Crystal & Symmetry & Theory & Remark & Hole mass (harmonic mean over directions) [m_e] \\
\hline
monoclinic CaPb₂O₂Cl₂ & C2/m & DFT-HSE06 & doubtful & 2.904 \\